Zr2Mn2Ge2C (space group I4/mmm) was studied in r²SCAN, where its shear modulus equals 80.0 GPa, its Young's modulus equals 195 GPa, its Poisson's ratio equals 0.22, its ρ equals 6.89 g/cm^3, its bulk modulus equals 117 GPa and its elastic anisotropy index Aᵁ equals 0.50.
La6RuZn5 (space group Immm) was studied in r²SCAN, where its shear modulus equals 21.4 GPa, its Young's modulus equals 56.9 GPa, its Poisson's ratio equals 0.33, its ρ equals 6.80 g/cm^3, its bulk modulus equals 54.7 GPa and its elastic anisotropy index Aᵁ equals 0.40.
Within r²SCAN, Y3Mg3Au2Al (space group P-62m) is found to have a shear modulus of 24.8 GPa, a Young's modulus of 66.7 GPa, a Poisson's ratio of 0.34, a ρ of 6.09 g/cm^3, a bulk modulus of 70.7 GPa and an elastic anisotropy index Aᵁ of 5.1.
Within r2SCAN+rVV10, orthorhombic Sr₂BiInS₅ (space group #36) is found to have a shear modulus of 25.9 GPa, a Young's modulus of 66.2 GPa, a Poisson's ratio of 0.28, a ρ of 4.88 g/cm^3, a bulk modulus of 48.9 GPa and an elastic anisotropy index Aᵁ of 0.53.